According to DFT-HSE06, a vanadium dopant on a La site in A-La₂O₃ (spin magnetic moments of 0 and 1 μB in charge states +2 and +1, respectively) (remark: from an extrapolated curve; such barriers missed their lab check, and real ones can be far lower) has a classical barrier for electron capture at charge state +2 (configuration-coordinate diagram) of 0.33 eV.
At the r2SCAN+rVV10 level, the etch step (*Ge)GeH2Cl + HCl(g) → *GeH + GeH2Cl2(g) (HCl breaking the last Ge-Ge back bond) on Ge(111), with one H on each top Ge atom (1.25 nm² cell) shows a length of the newly formed Ge–H bond in the product of 1.54 Å.
According to DFT-r2SCAN, the La-vacancy pair (La_Zr–V_O) in monoclinic ZrO₂ (P2₁/c, No. 14) (O site (3 × Zr, 2.05–2.16 Å), q = -1) (remark: such values missed their lab check) has an initial-state O 1s core-level binding energy shift relative to the pristine crystal for an atom 2.3 Å from the defect center of -0.43 eV, an initial-state O 1s core-level binding energy shift relative to the pristine crystal for an atom 2.5 Å from the defect center of -0.51 eV, an initial-state O 1s core-level binding energy shift relative to the pristine crystal for an atom 2.6 Å from the defect center of -0.33 eV, an O 1s binding energy shift from the defect-free crystal in the initial-state approximation, for one atom 2.7 Å from the defect centre (lower value of 2 site types at this distance) of -0.26 eV, an O 1s BE(defective) − BE(pristine), initial state only, single atom, higher-valued of 2 kinds of site at 2.7 Å from the defect centre of 0.09 eV and an initial-state O 1s core-level shift (CLS) in binding energy vs. pristine bulk, mean over 2 atoms 3.1 Å from the defect centre of -0.05 eV.
According to r2SCAN molecular dynamics, the recoil ejection of SiBr from the surface of Br/Si(100) at a coverage of 6.8 nm⁻² (substrate initially bare with p(2×2) buckled dimers) (16.57 eV of recoil energy imparted along the outward normal to the entire SiBr moiety, attached via 3 Si–Si bonds with its Si lying 2.10 Å beneath the topmost atom, 1.18 nm² simulation cell, 0 K, single run) has a PE gain (t = 81.56 fs) of 8.53 eV, a PE gain (t = 95.44 fs) of 9.16 eV, a PE gain (t = 107.73 fs) of 9.35 eV and a PE gain (t = 122.6 fs) of 9.19 eV.
According to DFT-PBEsol, the Fe_6 cluster on the clean wurtzite ZnO(10-10) surface (lowest total energy among the structures sampled, no cluster-surface reaction) (remark: the same calculation in r2SCAN+rVV10 missed its lab check; a larger cell may hold a lower, longer shape; rests on an intact structure that is metastable against reacting with the surface; the flat form isn't level) has an energy gain per atom on clustering of isolated adatoms (positive if clustering is favourable) of 1.37 eV, an energy required to detach a single atom from the cluster onto the bare surface as an isolated adatom of 1.45 eV, a ΔE per atom relative to bulk metal of 1.73 eV, an average binding energy per atom of the supported cluster, free-atom reference (positive = bound) of 3.93 eV, a fragmentation energy into adsorbed clusters of 4 and 2 atoms of 2.05 eV and a fragmentation energy into adsorbed clusters of 3 and 3 atoms of 1.82 eV.
At the r2SCAN on HSE06 geometries level, the Mg-W pair (Mg_Zn–W_In) in InGaZnO₄ (P2/m, No. 10) (Ga and Zn ordered in rows, charge +2, spin 1/2, on the In site with 6 O at a mean 2.19 Å, about C1 symmetry, nucleus: In with 6 O at 2.13 to 2.31 Å, 3.33 Å from the atom with the most spin) (remark: sensitive to the k-mesh; the isotropic part lacks core polarization) shows an indium-115 isotropic HFC constant of 76.4 MHz and an axial hyperfine parameter b for indium-115 (with A∥ = a + 2b) of 0.83 MHz.
According to PBEsol on r2SCAN+rVV10 geometries, a w-Al₀.₆₇Sc₀.₃₃N(0001) capacitor (Mo(110) electrodes, shorted, V = 0) (8 cation planes thick, ordered alloy with zigzag chains of the rarer cation, bcc Mo strained to fit the film, abrupt single-domain model, with 1/3 H added for each outermost cation at its top interface, polarized toward the top interface) (remark: not checked against measurements) has a change in electron barrier height at the top interface relative to the stoichiometric interface of -0.02 eV.
According to LAK ΔSCF on r2SCAN geometries, a Ga atom (neighbours O at 1.80, 1.82, 1.82 and 1.88 Å; nearest metal Ga at 2.89 Å; 2.51 Å from the defect) at interstitial H (charge +1; as a hydroxyl; nearest metals Ga at 2.5 Å, Ga at 2.5 Å, Ga at 2.8 Å, Ga at 2.9 Å and Ga at 3.2 Å) in Ga₂O₃ in the amorphous state (remark: not checked against measurements; a learned potential made the glass; includes a lasting rearrangement of the glass; without the cell's charged background, about 0.2 eV higher per unit of positive charge) has a Ga 2p binding energy relative to the average for gallium in the defect-free film of 0.46 eV.
According to r2SCAN+rVV10//rev-vdW-DF2, SiClF₃ on Si-terminated HfSi(210) (b < c < a setting) (remark: the same calculation in rev-vdW-DF2 missed its lab check on binding energies) has a Gibbs free energy change on adsorption (harmonic) at 200 °C and 10 Pa of 0.64 eV, a Gibbs free energy change on adsorption (harmonic) at 300 °C and 10 Pa of 0.87 eV and a Gibbs free energy change on adsorption (harmonic) at 400 °C and 10 Pa of 1.10 eV.
According to r2SCAN+rVV10//rev-vdW-DF2, adsorbed CH₃ on Al-terminated Ni₂Al₃(10-11) (remark: the same calculation in rev-vdW-DF2 missed its lab check on binding energies) has a Gibbs free energy change on adsorption (harmonic) at 200 °C and 10 Pa of -1.36 eV, a Gibbs free energy change on adsorption (harmonic) at 300 °C and 10 Pa of -1.14 eV and a Gibbs free energy change on adsorption (harmonic) at 400 °C and 10 Pa of -0.91 eV.
At the PBEsol on rescaled r2SCAN geometries level, one oxygen atom introduced into the amorphous W₃₆Si₁₄N₅₀ structure (cell average, θ = 1/2 at the most stable site, in equilibrium with ideal-gas triplet O₂) (remark: not checked against measurements; a learned potential made the glass) shows a log₁₀ P (gas pressure P in bar) at 25 °C of -125.3, a log₁₀ P (gas pressure P in bar) at 100 °C of -98.2 and a log₁₀ P (gas pressure P in bar) at 400 °C of -50.2.
At the DFT-r2SCAN level, interstitial C near the interface between nitrided SiO₂ and the polar faces of 4H-SiC (0.6 Å into the amorphous SiO2 from interface 2, the C face, (000-1), of 4H-SiC against nitrided SiO2, bonded to 1 N + 1 O + 1 Si at charge +2, bonded to 1 N + 1 O + 2 Si at charge -2) (remark: one site in one model; one charge is only metastable; includes a wider rearrangement of the stack; the same calculation in HSE06 missed its lab check) shows a +2/0 trap level above the valence band edge of 4H-SiC of -0.60 eV and a -1/-2 trap level above the valence band edge of 4H-SiC of 3.11 eV.
According to DFT-HSE06, the B-Ti pair (B_Mg–Ti_Mg) in MgO (charge +1, spin 1, about C1 symmetry, nucleus: Ti with 6 O at 2.08 to 2.25 Å, part of the defect and with the most spin) (remark: transition-metal guests' couplings missed their lab check; much of the isotropic part may be the PAW potential's error; the orbital term is left out, and may be large) has a principal titanium-47 hyperfine parameter closest to zero of 22.5 MHz, a ⁴⁷Ti hyperfine matrix eigenvalue with the second-largest absolute value of 44.6 MHz, a ⁴⁷Ti hyperfine matrix eigenvalue with the largest absolute value of 45.5 MHz and a core-polarization (CP) term of the ⁴⁷Ti contact hyperfine interaction of 49.6 MHz.
According to r2SCAN ΔSCF on r2SCAN+rVV10 geometries, an N atom (in C2H6N; bonded to 2 C, and to Si of the surface) of reacted Sn(NMe2)4 (split into C6H18N3Sn (on Ni and Si) and C2H6N (on Si)) on bare NiSi(010), in the setting Pnma, whose b is the shortest axis (coverage 0.44 per nm²) (remark: not checked against measurements; the thin slab distorts; the surface is metastable, as it has a lower form; other products may be lower) has a N 1s BE shift vs. N bonded to 2 C and Sn in Sn(NMe2)4(g) (WF of adsorbate-free surface added) of -0.41 eV, a N 1s core-level shift excluding final-state screening (vs. N coordinated to 2 C and one Sn in Sn(NMe2)4 gas, adsorbate-free substrate work function added) of 1.53 eV and a final-state (screening) part of the N 1s shift (relative to N bonded to 2 C and Sn in gaseous Sn(NMe2)4, after adding the adsorbate-free surface's work function) of -1.94 eV.
At the ωB97M-V/SMD//B3LYP-D4 level, aqueous-phase scission of the hafnium–oxygen bond in Hf(OH)F₂-OHf(OH)₃ (a molecular model for HfO₂) by HCl (via initial addition of the incoming ligand to the metal, 1 M etchant as a preformed complex, 3 added explicit waters) (remark: this method missed its lab check; includes the metal's uptake of water; the metal may hold too few waters; forms with a further bridge, which can be much lower, were left out) shows a G(reactant complex) − G(separated reactants) at 25 °C of -126.4 kJ mol⁻¹, a Gibbs free energy of the first transition state (Hf-Cl bond formation) relative to the separated reactants at 25 °C of -110.4 kJ mol⁻¹, a ΔG of the intermediate vs. separated reactants (bond intact, new ligand other than H2O on the metal, 25 °C) of -163.4 kJ mol⁻¹, a G_rel(TS2) at 25 °C (Hf–O bond rupture, isolated reactants = 0) of -95.6 kJ mol⁻¹ and a ΔG of the product complex vs. separated reactants (25 °C) of -112.7 kJ mol⁻¹.
According to PBEsol on HSE06 geometries, the Ge-Ge pair (Ge_Al–Ge_Al) in AlN (charge -1, spin 1/2, about Cs symmetry, nucleus: Al with 4 N at 1.87 to 1.89 Å, 3.24 Å from the atom with the most spin, mean of 2 alike) (remark: this charge is never the stable one; the isotropic part lacks core polarization) has a ²⁷Al Fermi contact coupling A_iso of 11.8 MHz and a ²⁷Al anisotropic hyperfine constant b (A∥ = a + 2b) of 1.53 MHz.
According to PBEsol on HSE06 geometries, a Ga dangling bond (backed by three N) (charge 0; spin moment 1 μB; 0.7 Å into the GaN from the interface at the Ga face (0001) of GaN; nearest its centre are Ga at 0.0 Å, N at 2.0 Å and N at 2.0 Å) in a stack of HfO₂/GaN(0001) stack (remark: atoms' shifts narrowly missed their lab check; one small model of the interface) has an initial-state Ga 2p BE with the defect minus that without it, for one atom 0.0 Å from the defect center of 0.11 eV, a mean initial-state N 1s core-electron binding energy shift (ΔCEBE) induced by the defect on 3 atoms lying 2.0 Å from its centre of 0.03 eV, a mean initial-state Ga 2p core-electron binding energy shift (ΔCEBE) induced by the defect on 2 atoms lying 3.1 Å from its centre of 0.01 eV, a mean initial-state Ga 2p core-electron binding energy shift (ΔCEBE) induced by the defect on 4 atoms lying 3.2 Å from its centre of 0.00 eV, a mean initial-state Ga 2p core-electron binding energy shift (ΔCEBE) induced by the defect on 3 atoms lying 3.3 Å from its centre of 0.02 eV and an initial-state N 1s BE with the defect minus that without it, for one atom 3.4 Å from the defect center of 0.01 eV.
At the DFT-r2SCAN level, Bi at the Σ7 (321)[-111] symmetric tilt grain boundary in fcc Cu (one solute atom per 0.96 nm²) (remark: only its sign was checked against measurements) shows a ΔW_sep per solute atom (Rice-Wang), as-cleaved solute site, negative for embrittlement of -1.44 eV and a W_sep(segregated) − W_sep(clean), as-cleaved solute position of -0.24 J/m².
According to PBEsol ΔSCF on r2SCAN+rVV10 geometries, a Si atom (in C4H13N2Si; bonded to H and 2 N, and to O of the surface) of the adsorbed product of the step O-H* + SiH(NMe2)3 → O-SiH(NMe2)2* + HNMe2 on hydroxylated bixbyite In₂O₃(111) surface with 3.4 bridging OH groups per nm² (coverage = 0.56/nm2) (remark: its lab check passed, but had no case like this; the product may have lower forms) has a Si 2p3/2 binding energy (referenced to the vacuum level of the adsorbate-free surface, calibrated to one measured line) of 105.58 eV.
At the DD-r2SCAN level, a Ta dopant on a Cd site (Ta_Cd) in CdTe (spin magnetic moments of 1 and 2 μB in charge states +2 and +1, respectively) (remark: such barriers missed their lab check, and real ones can be far lower) shows a classical barrier for electron capture at charge state +2 (configuration-coordinate diagram) of 0.97 eV, an activation barrier for capture of an electron at charge +2, Marcus model of 1.04 eV, a height of the crossing point above the initial-state minimum in the configuration coordinate diagram, hole capture at q = +1 of 0.08 eV and a Marcus barrier for hole capture in charge state +1 of 0.07 eV.
At the transition-state theory on HSE06-D3(BJ)//r2SCAN+rVV10 with a ωB97M-V cluster correction level, the etch step (*O)SiF3 + HCl(g) → *OH + SiClF3(g) (HCl breaking the last Si-O back bond; once the site has reacted with 2 HF) on a-SiO₂ with a free-OH surface coverage of 1.4 groups/nm² (reaction site: Si, initial bonds to F: 1.56, 1.57 and 1.58 Å, to O: 1.59 Å, bond broken: 1.59 Å, cell area: 1.45 nm²) (remark: r2SCAN+rVV10 missed its lab check on barriers; one patch of a glass that a learned potential made; one site of one small amorphous model; the surface is metastable, as it has a lower form) shows a log₁₀ of the barrier-crossing rate (s⁻¹ per free site) from the gas phase at 25 °C and 1 Torr of -17.6, a log₁₀ of the barrier-crossing rate (s⁻¹ per free site) from the gas phase at 250 °C and 1 Torr of -9.3, a log₁₀ of the barrier-crossing rate (s⁻¹ per free site) from the gas phase at 600 °C and 1 Torr of -4.7, a log10(k/s⁻¹) for barrier crossing from the adsorbed state at 25 °C of -11.4 and a log10(k/s⁻¹) for barrier crossing from the adsorbed state at 250 °C of -1.8.
According to DFT-r2SCAN, the As-H pair (As_Si–Hᵢ) in 4H-SiC (P6₃mc, No. 186) (cubic-like Si lattice site (k), N↑ − N↓ = 0 at charge +2 and 1 at charge +1 (moments in μB), local-minimum but not lowest-energy structure at charge +2) (remark: one charge is never the lowest (negative U); the pair isn't bound at some charges; such values missed their lab check) has an E(q = +2, Req of q = +1) − E(q = +2, Req of q = +2) of 1.24 eV.
According to r2SCAN+rVV10, a short-circuited Pt(001)/KNbO₃(001)/Pt(001) capacitor with a tetragonal P4mm film (16 cation planes, lower termination NbO₂, upper termination KO, face-centered cubic Pt epitaxially strained to the film, no intermixing, single domain, P away from the lower interface) (remark: not checked against measurements; a band edge is near the Fermi level in r2SCAN+rVV10, so carriers may spill into the film) has an out-of-plane polarization at the film center normalized to the bulk value of 99 %.
According to PBE0-D3(BJ)/SMD//B3LYP-D4, H₃PO₄-induced splitting of Si(OSiH₃)₂(OH)-OH (SiO₂ model cluster) at its Si–O bond with H₃O⁺ as co-reactant under aqueous conditions (3 more waters included explicitly, 1 mol dm⁻³ etchant with its components already associated, proceeds associatively) (remark: this method missed its lab check) has a maximum Gibbs energy rise from the reactants or any minimum to a later transition state at 25 °C of 72.7 kJ mol⁻¹ and a common logarithm of the transition-state theory (TST) rate per bond per second with 1 molar pre-associated etchant at 25 °C of 0.1.